DFT results

the third intermediate in the aqueous oxidation of the Ge-Si bond of Ge(SiH3)2(OH)-SiH3 (a cluster model of SiGe) by H2O2 with F⁻ (3 further explicit waters, etchant at 1 mol/L, its parts already together, multistep oxidation; at this point: with the bond broken and nothing in its place) was studied in ωB97M-V/SMD//B3LYP-D4, where its intrinsic atomic orbital partial charge on the central germanium atom equals -0.08 e and its IAO partial charge of the leaving silicon atom equals 1.04 e.